Calculated properties

formula & space group & theory & remark & energy of mixing from CaAs and BaAs in the P-62m structure [meV/atom] \\
\hline
ordered Ba$_{0.5}$Ca$_{0.5}$As & P$\bar{6}$2m, No. 189 & SCAN & doubtful: it includes the strain energy of another functional's geometry & 34.47 \\